{"formula": "clean RuAl(110) slab", "case": "Cl atom (in AlCl2; bonded to Al) of reacted AlCl3 (split into AlCl2 (on Ru) and Cl (on Al and Ru)), areal coverage of 1.00 per square nanometer", "xc": "r2SCAN+rVV10", "remark": "other products may be lower", "length of the Cl–Al bond [angstrom]": 2.10, "Δz above the uppermost heavy atom of the adsorbate-free surface [angstrom]": 3.9}